* Ca3PN3 in P4/mmm, No. 123, on the lattice of Ca3BN3: HSEsol density of states within about 0.2 eV of the Fermi level 0.256 states/eV per atom